Simulation summary

Q: What does PBEsol give for the band of the Si-O stretch of OH bonded to Si (mixed with the bend of OH bonded to Si; motion of the slab's own bonds; the higher in wavenumber of 2 such; one mode per cell) at the reacting site after the step O-H* + SiH3(NiPr2) → O-SiH3* + HNiPr2 on a-SiO₂ terminated by OH at an areal density of 4.1 nm⁻² (A_cell = 1.5 nm²) (remark: such values missed their lab check in r2SCAN+rVV10; one small patch, and a learned potential made the glass; the product may have lower forms)?
A: The harmonic vibrational wavenumber ν̃ is 1058 cm-1.

Task: estimate the rev-vdW-DF2 result for the band of the symmetric As-H stretch of AsH2 bonded to Si (mixed with the Si-H stretch of SiH bonded to three Si; one mode per cell) at the reacting site after the step AsH3(g) → AsH2* + H* (at two bonded surface atoms (bare Si and bare Si)) on otherwise H-covered Si(110) (1.3 nm² cell) (remark: the product may have lower forms).
Answer: harmonic vibrational wavenumber ν̃ 2078 cm-1

Task: estimate the r2SCAN result for F on O's site next to interstitial H in monoclinic ZrO2 [P21/c] (charge 0, at a 3-fold site of O, C1 symmetry, local vibrational mode: the 2nd highest of 3).
Answer: ω_harm 1328 cm-1, harmonic vibrational frequency (72-site supercell, single k-point) 1322 cm-1 and harmonic frequency with the defect's H replaced by D 954 cm-1

Task: estimate the HSE06 at r2SCAN's lattice result for F on O's site next to N on O's site in bixbyite In2O3 [Ia-3] (charge 0, C1 symmetry, local vibrational mode: the only one) (remark: its lab check passed, but had no case like this).
Answer: ω_harm 678 cm-1

Task: estimate the ωB97X-D3(BJ) result for gaseous SiHBrI⁻ (singlet, anion of: bromoiodosilyl radical).
Answer: harmonic wave number ν̃ of vibration 1 of 6 in order of increasing energy 84 cm-1, harmonic wave number ν̃ of vibration 2 of 6 in order of increasing energy 288 cm-1, harmonic wave number ν̃ of vibration 3 of 6 in order of increasing energy 328 cm-1, harmonic wave number ν̃ of vibration 4 of 6 in order of increasing energy 696 cm-1, harmonic wave number ν̃ of vibration 5 of 6 in order of increasing energy 740 cm-1 and harmonic wave number ν̃ of vibration 6 of 6 in order of increasing energy 2020 cm-1

Task: estimate the PBEsol at r2SCAN's lattice result for C on Si's site next to P on Si's site in β-Si3N4 [P63/m] (charge 0, C1 symmetry, local vibrational mode: the 2nd highest of 4, mostly of atoms other than the defect's P and C, in a phonon gap) (remark: its lab check passed, but had no case like this).
Answer: ω_harm 824 cm-1

Q: What does ωB97X-D3(BJ) give for gaseous HfHCl2⁺ (singlet, cation of: dichlorohydridohafnium)?
A: The harmonic wave number ν̃ of vibration 1 of 6 in order of increasing energy is 103 cm-1, the harmonic wave number ν̃ of vibration 2 of 6 in order of increasing energy is 350 cm-1, the harmonic wave number ν̃ of vibration 3 of 6 in order of increasing energy is 440 cm-1, the harmonic wave number ν̃ of vibration 4 of 6 in order of increasing energy is 460 cm-1, the harmonic wave number ν̃ of vibration 5 of 6 in order of increasing energy is 572 cm-1 and the harmonic wave number ν̃ of vibration 6 of 6 in order of increasing energy is 1814 cm-1.

Q: What does PBEsol give for the band of the rock of CH3 bonded to N (the 3rd highest in wavenumber of 3 such; 2 modes per cell) at the reacting site after the step O-H* + SiMe2(NMe2)2 → O-SiMe2(NMe2)* + HNMe2 on hydroxylated (1̄11) surface of monoclinic HfO₂ with 2.3 terminal OH/nm² and 2.3 bridging OH/nm² (A_cell = 1.3 nm²) (remark: such values missed their lab check in r2SCAN+rVV10; the product may have lower forms)?
A: The intensity-weighted ⟨ν̃_harm⟩ is 1088 cm-1.

Q: What does r2SCAN+rVV10 give for the band of the antisymmetric deformation of CH3 bonded to C (mixed with the scissor of CH2 bonded to C and N; 5 modes per cell) at the reacting site after the step Ge-H* + Hf(NEtMe)4 → Ge-Hf(NEtMe)3* + HNEtMe on H-terminated Ge(100)-(2×1) (one H per dimer atom) (A_cell = 1.3 nm²) (remark: the product may have lower forms)?
A: The intensity-weighted ⟨ν̃_harm⟩ is 1475 cm-1 and the harmonic wavenumber ν̃ of the deuterated analogue (D instead of H) is 1060 cm-1.

Q: What does RPBE at r2SCAN's lattice give for the vacancy-H pair (V_O–Hᵢ) in α-aluminium oxide (charge +1, C2 symmetry, local vibrational mode: the 3rd highest of 3) (remark: the H fills the vacancy)?
A: The ω_harm is 950 cm-1.

Q: What does r2SCAN give for N at the O position (N_O) in Cu₂O (dicopper oxide) [Pn3̄m, cubic] (charge -1, Td symmetry, local vibrational mode: the only one, 3-fold degenerate) (remark: its lab check passed, but had no case like this)?
A: The ω_harm is 703 cm-1 and the localised-mode wavenumber in the harmonic approximation for ¹⁵N rather than ¹⁴N on the defect's N site is 685 cm-1.

Q: What does ωB97X-D3(BJ) give for gaseous PCl3⁻ (doublet, anion of: phosphorus trichloride)?
A: The harmonic wave number ν̃ of vibration 1 of 6 in order of increasing energy is 22 cm-1, the harmonic wave number ν̃ of vibration 2 of 6 in order of increasing energy is 146 cm-1, the harmonic wave number ν̃ of vibration 3 of 6 in order of increasing energy is 174 cm-1, the harmonic wave number ν̃ of vibration 4 of 6 in order of increasing energy is 232 cm-1, the harmonic wave number ν̃ of vibration 5 of 6 in order of increasing energy is 238 cm-1 and the harmonic wave number ν̃ of vibration 6 of 6 in order of increasing energy is 506 cm-1.

Q: What does RPBE at r2SCAN's lattice give for a vacancy of Ga next to interstitial H in beta-Ga2O3 [C2/m] (charge -1, at a 4-fold site of Ga, Cs symmetry, local vibrational mode: the highest of 2, mainly a stretch of O-H)?
A: The ω_harm is 3488 cm-1.